DFT (PBEsol) gives SrMg [Pm-3m] an average DOS within approximately ±0.2 eV of the Fermi level of 0.883 states/eV per atom and an average vF of 4.684 10⁵ m/s. DFT (PBEsol) gives HgY [Pm-3m] an average DOS within approximately ±0.2 eV of the Fermi level of 1.044 states/eV per atom, an average vF of 3.592 10⁵ m/s, a directionally averaged bare plasma frequency of 4.476 eV and a ⟨ρλ⟩ (orientational average) of 12.20 10⁻¹⁶ Ω m².